Crystal; Symmetry; System; Functional; Remark; a_iso(⁹¹Zr) [MHz]
baddeleyite (zirconia); -; nearest-neighbor Cl_O–Sc_Zr pair, charge -1, spin 1/2, on the O site with 3 Zr at a mean 2.09 Å, about C1 symmetry, nucleus: Zr with 7 O at 2.05 to 2.30 Å, 5.6 Å from the atom with the most spin; HSE; "hardly checked against measurements for such a metal; much of the isotropic part may be the PAW potential's error; the isotropic part is numerically unsure by about 3 MHz; the orbital term is left out, and may be large; the isotropic part lacks core polarization"; -5.59
ordered Hf0.5Zr0.5O2; Pc, No. 7; point defect W_Hf, polar orthorhombic phase, Hf and Zr in alternate (001) planes, charge -1, spin 3/2, about C1 symmetry, nucleus: Zr with 7 O at 2.05 to 2.24 Å, 3.41 Å from the atom with the most spin; r²SCAN on HSE06 geometries; "hardly checked against measurements for such a metal; the isotropic part is numerically unsure by about 3 MHz; the isotropic part lacks core polarization; in a test radical the isotropic part was over 25% off the all-electron value"; -4.64